formula & case & theory & remark & Gibbs energy barrier at 25 °C (largest rise from the reactants or any minimum reached first) [kJ/mol] & log10 of the Eyring rate per bond in s⁻¹ (25 °C, 1 mol/L of etchant) \\
\hline
the aqueous cleavage of the Si-N bond of Si(OH)F2-NHSiH3 (a cluster model of silicon nitride) by H2F3⁻ & 3 further explicit waters, etchant at 1 mol/L, associative path & r²SCAN-D4/SMD//B3LYP-D4 & this method missed its lab check; ωB97M-V's Si-N barriers are far below those from measured etch rates & 17.7 & 9.7 \\